Simulation summary

[DFT (r2SCAN)] antipolar orthorhombic (Pbca) ZrO2 with Ca on 6.25% of the cation sites and compensating vacancies on 3.12% of the O sites, clamped to the polar phase's (001) plane at 0% biaxial strain, in its own lowest orientation, one quasi-random Zr30Ca2O62 cell (remark: not checked against measurements; the polar phase is strongly distorted): energy relative to the polar Pca21 film = -6.1 meV per formula unit
[HSE06 ΔSCF] Al2O3-on-Al0.25Ga0.75N heterostructure with (0001) substrate orientation, Ga atom (bonded to 4 N at 1.86 to 2.00 Å; 1.9 Å from the defect's centre; 1.6 Å into the Al0.25Ga0.75N from the interface at the N face (000-1) of Al0.25Ga0.75N) at an N dangling bond (backed by three Ga) (charge -1; 1.0 Å into the Al0.25Ga0.75N from the interface at the N face (000-1) of Al0.25Ga0.75N) in a stack (remark: atoms' shifts narrowly missed their lab check; one small model of the interface; the glass has partly ordered): core-level Ga 2p binding-energy shift (relative to the mean line inside the Al0.25Ga0.75N without the defect) = -0.67 eV
[optB88-vdW//rev-vdW-DF2] Ir(CH2CHCH) adsorbed on Ir(100) (remark: the same calculation in rev-vdW-DF2 missed its lab check): formation energy (against Ir(s), CH4(g) and H2(g)) = 2.44 eV
[DFT (r2SCAN)] amorphous In-Ga-Zn-O (In:Ga:Zn = 1:2:1), O atom (neighbours Ga at 1.80 Å (which has 4 O), Zn at 1.91 Å (4 O), Ga at 1.97 Å (4 O); 2.47 Å from the defect) at interstitial H (charge -1; as H on metal; nearest metals Ga at 1.6 Å, Zn at 2.1 Å, In at 2.8 Å, Zn at 3.0 Å and Zn at 3.2 Å) (remark: such values missed their lab check; a learned potential made the glass; usually not the lowest form at this charge): quadrupole coupling C_Q of ¹⁷O = 5.13 MHz, field-gradient asymmetry η = 0.45
[hybrid DFT (HSE06)] MgAl2O4 spinel [Fd-3m], Ir on Mg's site: zero phonon line (electron capture at charge +1) = 4.18 eV, relaxation energy (electron capture at charge +1) = 1.32 eV, mean phonon energy (electron capture at charge +1) = 80 meV, lower bound on the Huang Rhys factor (electron capture at charge +1) = 16.5, classical barrier to nonradiative capture (electron capture at charge +1) = 1.54 eV, emission peak if radiative (electron capture at charge +1) = 2.86 eV
[DFT (r2SCAN)] amorphous In-Ga mixed oxide with a molar In-to-Ga ratio of 1:5, O atom (bonded to 3 In and 1 Ga; to 2 In and 1 Ga without the defect; 3.22 Å from the defect) at an O vacancy (charge +2; the missing O was bonded to 1 In and 2 Ga; nearest metals In at 2.3 Å, Ga at 2.5 Å, Ga at 2.9 Å, Ga at 3.1 Å and Ga at 3.3 Å) (remark: such values missed their lab check; a learned potential made the glass; includes a lasting rearrangement of the glass): quadrupole coupling C_Q of ¹⁷O = -3.17 MHz, field-gradient asymmetry η = 0.39
[PBEsol on HSE06 geometries] ordered Hf0.5Zr0.5O2 [Pc], Cr-on-Hf substitution, polar orthorhombic phase, Hf and Zr in alternate (001) planes, charge -2, spin 2, about C1 symmetry, nucleus: Zr with 7 O at 2.05 to 2.24 Å, 3.39 Å from the atom with the most spin (remark: hardly checked against measurements for such a metal; the isotropic part is numerically unsure by about 3 MHz; the isotropic part lacks core polarization): isotropic ⁹¹Zr hyperfine coupling a = -1.18 MHz
[rev-vdW-DF2//r²SCAN+rVV10] α-Al2O3(0001) slab with a fluorinated surface holding 10.2 F per nm², reaction Al(SCH3)2* + F* → Al vacancy + AlF(SCH3)2(g) at a top Al atom (originally bonded to 3 F and 3 O), in a rebuilt form of the surface, 1.37 nm² cell (remark: not checked against measurements; the surface has many rebuilt forms, and lower ones may exist): desorption energy of the etch product = 5.02 eV
[DFT (r2SCAN)] CSi(0001) slab [P63mc], wurtzite structure, 20.2 Å slab, relaxed in the 1×1 cell, cut between atomic planes 1.90 Å apart, with Si outermost on one side and C on the other (remark: may depend on the slab's thickness): work function (on the side cut with Si outermost) = 5.27 eV, work function (on the side cut with C outermost) = 4.75 eV
[HSE06 on r²SCAN geometries] amorphous In-Zn mixed oxide with a molar In-to-Zn ratio of 1:5, Zn atom (bonded to 5 O at 1.94 to 2.21 Å), defect-free, quenched sample 4 (remark: such values missed their lab check; a learned potential made the glass): quadrupole coupling C_Q of ⁶⁷Zn = -19.2 MHz
[r²SCAN with HSE06 band edges] B-Nb2O5 [C2/c], Na on Nb's site (remark: a further charge may be stable): highest stable charge = 0.00 e, lowest stable charge = -4 e
[ωB97M-V//r²SCAN+rVV10 with a CCSD(T) cluster correction] β-Si3N4 (0001) slab with 6.0 surface NH2 and 6.0 surface NH per square nanometer, etch step (*N)2(*NH)SiF + HF(g) → (*N)2SiF2···*NH2 (HF adding across the Si-N back bond (to *NH)), 1.50 nm² cell (remark: r2SCAN+rVV10 missed its lab check on barriers): activation barrier (from the adsorbed state) = 1.46 eV, transition-state energy (relative to the separated reactants) = 0.82 eV, reverse barrier = 0.50 eV
[hybrid DFT (HSE06)] monoclinic HfO2 [P21/c], In–In complex (In_Hf–In_Hf), charge -1, spin 1/2, about C1 symmetry, nucleus: Hf with 7 O at 2.04 to 2.22 Å, 2.12 Å from the atom with the most spin (remark: this charge is never the stable one; the isotropic part lacks core polarization): isotropic ¹⁷⁷Hf hyperfine coupling a = -20.1 MHz, axial ¹⁷⁷Hf hyperfine coupling b (A∥ = a + 2b) = -0.77 MHz
[HSE06 on r²SCAN geometries] amorphous Ga-Zn oxide (Ga:Zn = 5:1), O atom (bonded to 3 Ga at 1.84 to 1.95 Å), defect-free, quenched sample 3 (remark: such values missed their lab check; a learned potential made the glass): quadrupole coupling C_Q of ¹⁷O = 6.33 MHz
[DFT (r2SCAN)] amorphous Ga-Zn mixed oxide with a molar Ga-to-Zn ratio of 1:1, Ga atom (neighbours O at 1.83, 1.85, 1.86 and 1.98 Å; nearest metal Zn at 3.01 Å; 3.7 Å from the defect) at interstitial H (charge +1; as a hydroxyl; nearest metals Ga at 2.4 Å, Zn at 2.4 Å, Ga at 3.0 Å, Zn at 3.1 Å and Zn at 3.5 Å) (remark: not checked against measurements; a learned potential made the glass; without the cell's charged background, about 0.2 eV higher per unit of positive charge; with the core hole its sign may differ): initial-state Ga 1s binding-energy shift (relative to its element's mean in the defect-free film) = 0.34 eV, initial-state Ga 1s binding-energy shift (relative to the same atom without the defect) = 0.32 eV
[PBEsol (partly with r²SCAN force constants) + T-matrix and Boltzmann transport] cubic TeZn, Al-on-Zn substitution, charge +1, no free-carrier scattering, 1e20 defects/cm³ (remark: the same calculation in r2SCAN missed its lab check on dopants that give free carriers; the defect's scattering is probably a little low): lattice thermal conductivity at 300 K (free paths limited by boundaries to 20 nm) = 2.71 W/(m K), lattice thermal conductivity at 300 K (free paths limited by boundaries to 100 nm) = 5.82 W/(m K), lattice thermal conductivity at 300 K (free paths limited by boundaries to 1000 nm) = 12.3 W/(m K)
[hybrid DFT (HSE06)] 2H-AlN, C–Ga complex (C_N–Ga_Al), charge +1, spin 1, about C1 symmetry, nucleus: N with 4 Al at 1.86 to 1.91 Å, 3.07 Å from the atom with the most spin: net p spin on the atom (in its PAW sphere) = 0.047 electrons
[DFT (r2SCAN)] bulk GaAs (F-43m) in which 1.56% of the gallium sites are occupied by hafnium (impurity density 3.4×10²⁰ cm⁻³), periodic array of neutral dopants, at the undoped r2SCAN lattice, no spin-orbit coupling (remark: not checked against measurements; dopant states pin the Fermi level, so the carrier count is an estimate): share of the conduction band edge on Hf = 0.1 %, spin splitting of the conduction band edge (minority minus majority) = 0.004 eV
[DFT (r2SCAN)] monoclinic Ga2O3, Bi-on-Ga substitution, on the Ga site with 6 O neighbours at a mean 2.00 Å, net spin 1 μB at charge +1 and 0 μB at charge 0 (remark: the host also self-traps holes; such energies were too low in their lab check): vertical emission energy if radiative (hole capture at charge 0) = 0.47 eV, vertical photoionization energy (hole release from charge +1) = 2.20 eV
[ωB97M-V//ωB97X-D3(BJ)] gas-phase protolysis Ti(CH3)2Cp2 + HI → Ti(CH3)2CpI + CpH: Eckart tunneling factor at the highest transition state (100 °C) = 1, Eckart tunneling factor at the highest transition state (200 °C) = 1, Eckart tunneling factor at the highest transition state (300 °C) = 1, Eckart tunneling factor at the highest transition state (400 °C) = 1
[DFT (r2SCAN)] an O vacancy with added N near the interface of amorphous ZrO2 on amorphous SiO2, 1.2 Å into the amorphous ZrO2 from interface 1 (remark: one site in one model; a metastable level in HSE06; the defect moves or rebonds away from this site; includes a wider rearrangement of the stack; the same calculation in HSE06 missed its lab check): transition level above valence band of amorphous ZrO2 (+2/+1) = 1.66 eV, transition level above valence band of amorphous ZrO2 (+1/0) = 1.64 eV
[hybrid DFT (HSE06)] cubic GaP, Ga-on-P antisite defect, charge -1, spin 1/2, about Cs symmetry, nucleus: P with 4 Ga at 2.36 to 2.37 Å, 3.9 Å from the atom with the most spin, mean of 2 alike (remark: the isotropic part lacks core polarization): principal ³¹P hyperfine value (smallest in size) = 44.1 MHz, principal ³¹P hyperfine value (middle in size) = 46.5 MHz, principal ³¹P hyperfine value (largest in size) = 101 MHz
[DFT (r2SCAN)] a Si vacancy with added 4 H near the interface of Si3N4 on Si(001), 3.8 Å into the Si from interface 1 (remark: one site in one model; the defect moves or rebonds away from this site; includes a wider rearrangement of the stack; the carrier is trapped on other atoms nearby; not checked against measurements): binding energy (positive if bound) relative to 4 free H atoms (charge 0 before and after) = 12.15 eV, binding energy (positive if bound) relative to 4 free H atoms (Fermi level at the VBM of Si) = 12.15 eV
[hybrid DFT (HSE06)] rock-salt MgO, Zr-on-Mg substitution, charge +1, spin 1/2, about D4h symmetry, nucleus: Zr with 6 O at 2.10 to 2.18 Å, part of the defect and with the most spin (remark: not checked against measurements): quadrupole coupling eQVzz/h of ⁹¹Zr = -15.7 MHz, field-gradient asymmetry η = 0.00
[r²SCAN+rVV10] pyridine adsorbed on bare diamond(100), with symmetric dimers (2×1), coverage 0.99 per nm², intact: deformation energy of the surface = 2.33 eV, deformation energy of the adsorbate = 6.35 eV, interaction energy of the deformed adsorbate and surface = -14.53 eV, nonlocal dispersion term of the adsorption energy = -0.58 eV
[DFT (PBEsol)] Ni [Fm-3m], [011]-oriented step edge on the (100) face, unreconstructed, one layer high, from the vicinal (7 -1 1) surface with terraces 8.6 Å wide (remark: the same calculation in r2SCAN+rVV10 missed its lab check): step formation energy per period = 208 meV, step formation energy per length = 84.8 meV/Å
[G0W0@ωB97X-D3(BJ)//ωB97X-D3(BJ)] gaseous AsHPh, name: hydrido(phenyl)arsenic (remark: not checked against measurements): binding energy of occupied level 19 (counted from the highest, with levels of like energy grouped) = 26.5 eV
[DFT (r2SCAN)] amorphous In-Ga mixed oxide with a molar In-to-Ga ratio of 1:1, Ga atom (bonded to 4 O; 3.32 Å from the defect) at an O vacancy holding two H (charge 0; as two H on metals; the missing O was bonded to 3 In and 1 Ga; nearest metals In at 1.9 Å, In at 2.1 Å, Ga at 2.4 Å, In at 2.5 Å and In at 3.9 Å) (remark: such values missed their lab check; a learned potential made the glass): quadrupole coupling C_Q of ⁷¹Ga = -26.0 MHz, field-gradient asymmetry η = 0.49
[HISS] fluorine substituting for oxygen in amorphous indium zinc oxide with In:Zn = 1:2, mean over sites (remark: a learned potential made the glass; not checked against measurements; some of the neutral vacancies are shallow in r2SCAN, and may ionise in a larger cell): Fermi level, counted upwards from the conduction band minimum, at which the ion takes two electrons and parts into a neutral O vacancy and a distant ion (charge +1) = 0.45 eV
[rev-vdW-DF2//r²SCAN+rVV10] Ge(001) 2×1 surface without co-adsorbates, reaction SbH* → Sb* + H* (decomposition of an adsorbed fragment; the group's H moves to a surface Ge atom that is three or more bonds from its site) bridging neighbouring atoms of two dimers in one row (Ge and Ge), 2.56 nm² cell (remark: r2SCAN+rVV10 missed its lab check on barriers): activation barrier = 1.03 eV, reverse barrier = 1.35 eV
[ωB97M-V//r²SCAN+rVV10] CaF2 surface with (111) orientation, ligand transfer F* + TiCl4 → Cl* + TiFCl3, which hands Cl to a top Ca atom (originally bonded to 7 F), 1.52 nm² cell (remark: not checked against measurements): adsorption energy before reaction (negative if bound) = -1.08 eV, reaction energy (from the separated reactants to the separated products) = -0.44 eV, reaction energy (from the separated reactants to the adsorbed products, before desorption) = -1.51 eV, desorption energy of the gaseous product = 1.06 eV
[r²SCAN+rVV10] otherwise hydrogen-terminated Si(110) surface, reaction Si3H8(g) → Si2H5* + SiH3* (dissociative adsorption) at two top atoms that face each other across a trough (bare Si and bare Si), 1.25 nm² cell (remark: this method missed its lab check on barriers): activation barrier (from the adsorbed state) = 0.43 eV, transition-state energy (relative to the separated reactants) = 0.08 eV, reverse barrier = 2.59 eV, overall barrier (largest rise from any state to a later one) = 0.43 eV